* Sc9Tl7O24 [P-1], neutral O-site vacancy (VO): r2SCAN change of the net moment by a vacancy 0.00 μB
* rutile PbO2: r2SCAN density 9.35 g/cm³, energy above competing phases -38 meV/atom, cohesive energy 3.76 eV/atom, states at Fermi level 0.05 per eV per atom; vs measured: density 9.37 g/cm³ (298 K), cohesive energy 970.7 kJ/mol (standard enthalpy of atomisation at 298 K)
* In3Ag4 [I4/mmm]: r2SCAN density 9.19 g/cm³, energy above competing phases 44 meV/atom, cohesive energy 2.68 eV/atom, states at Fermi level 0.29 per eV per atom
* Ruddlesden-Popper Ba2ZrO4 [I4/mmm]: the study of doping limits (r2SCAN, against HSE06's band edges) p-type doping limit above the valence-band top 0.86 eV, n-type doping limit below the conduction-band bottom -0.45 eV